non-crystalline SiO2 with 4.1 surface OH groups per square nanometer, reaction OH* + phenol → OPh* + H2O, cell footprint 1.45 nm² by optB88-vdW//r²SCAN+rVV10 (remark: not checked against measurements; one patch of a glass that a learned potential made; the slab has a lower form) => reaction energy (from the separated reactants to the adsorbed products) -0.84 eV, reaction energy (from the separated reactants to the separated products) -0.26 eV, desorption energy of the gaseous product 0.58 eV
the reaction H2O* + Cl* → HCl* + OH* on Cu(111) by harmonic transition-state theory on optB88-vdW//rev-vdW-DF2 (remark: the same calculation in rev-vdW-DF2 missed its lab check on barriers) => log10 of the forward rate constant in s⁻¹ (200 °C, per site at unit coverages) 2.0, log10 of the forward rate constant in s⁻¹ (300 °C, per site at unit coverages) 3.8, log10 of the forward rate constant in s⁻¹ (400 °C, per site at unit coverages) 5.1, log10 of the backward rate constant in s⁻¹ (300 °C, per site at unit coverages) 12.4
amorphous InGaZnO4 of low density (5.24 g/cm³), O atom (bonded to 2 Ga and 1 Zn at 1.84 to 1.93 Å), defect-free, quenched sample 5 by r²SCAN with semicore states (remark: such values missed their lab check; a learned potential made the glass) => quadrupole coupling C_Q of ¹⁷O 5.52 MHz
amorphous multicomponent oxide with In, Ga and Zn cations in a mole ratio of 1:2:1, O atom (neighbours Ga at 1.84 Å (which has 4 O), Zn at 2.06 Å (4 O), In at 2.25 Å (6 O); 2.88 Å from the defect) at interstitial H (charge 0; as H on metal; nearest metals Zn at 1.6 Å, Ga at 2.6 Å, Zn at 3.2 Å, Ga at 3.4 Å and In at 3.4 Å) by r2SCAN (remark: a learned potential made the glass; the structure isn't a minimum in HSE06; this form is never the stable one in HSE06) => isotropic ¹⁷O hyperfine coupling -30.9 MHz, principal ¹⁷O hyperfine value (smallest in size) -15.4 MHz, principal ¹⁷O hyperfine value (middle in size) -15.6 MHz, principal ¹⁷O hyperfine value (largest in size) -61.7 MHz
homogeneous gas reaction in which TiF4 and Al(CH3)3 swap ligands to yield Ti(CH3)F3 and Al(CH3)2F by CCSD(T)//ωB97X-D3(BJ) (remark: not checked against measurements) => reaction enthalpy at 298 K -23.0 kJ/mol
Nb substituting for one Ni atom at a depth of 3.8 Å in Si-terminated NiSi2(111) by BEEF-vdW on rescaled rev-vdW-DF2 geometries (remark: the same calculation in rev-vdW-DF2 missed its lab check on pure metals; a whole plane shifted sideways, so it may depend on the slab's size) => substitution energy (Nb taken from solid Nb, Ni returned to ferromagnetic solid Ni) 2.26 eV
rearranged m-HfO2(001) slab with HBr adsorbed on the bare surface at an areal density of 8.5 nm⁻², reaction HBr(g) → HBr(surface, split or whole), simulation cell with a 1.05 nm² cross-section parallel to the surface by HSE06//r²SCAN+rVV10 (remark: not checked against measurements; a rebuilt layer, which a real surface needn't reach) => mean reaction energy (from zero up to this coverage) -1.12 eV, mean reaction energy (from 5.7 per nm² up to this coverage) -0.44 eV
hydrogen interstitial (H_i) in amorphous In-Ga oxide with In:Ga = 1:2 by HISS (remark: a learned potential made the glass; leaves out levels buried in the valence band) => standard deviation over sites of the filled Kohn-Sham level of H (charge -1) 0.21 eV
Ru at the coincidence interface of Cu(111) with O-terminated α-quartz SiO2(0001), one solute atom per 0.66 nm², matched at 4:1 surface cells, rotated by 0°, SiO2 strained by 2.8% and 2.8% by RPBE (remark: not checked against measurements; an idealized interface, with no sites tried inside the SiO2) => segregation energy from a substitutional site in bulk Cu (negative if bound) (most stable site) -0.08 eV
cyclo[C(CHCH)CHCHCHCH](ads) + O(ads) → cyclo[C(CHC)CHCHCHCH](ads) + OH(ads) on Ni(111) by rev-vdW-DF2 (remark: this method missed its lab check) => activation barrier from the separately adsorbed reactants 1.28 eV
CCHCHCHCHC* + O* → CCHCHCCHC* + OH* step on the (10-11) surface of Ru by rev-vdW-DF2 (remark: this method missed its lab check) => activation barrier from the separately adsorbed reactants 1.38 eV
acid hydrolysis of the Si–O bond in Si(OH)3-OGa(OH)2(H2O) (gallium silicate cluster model) with H3O⁺ in aqueous solution, microsolvated by 3 extra waters, 1 mol/L etchant, associative route by LC-ωPBE-D3(BJ)/SMD//B3LYP-D4 (remark: this method missed its lab check; the change with temperature is unreliable; the metal has fewer neighbors than in many solids, so may react far more easily than its film; the metal may hold too few waters; forms with a further bridge, which can be much lower, were left out) => log10 of the Eyring rate per bond in s⁻¹ (80 °C, 1 mol/L of etchant) 3.1, log10 of the Eyring rate per bond in s⁻¹ (160 °C, 1 mol/L of etchant) 2.7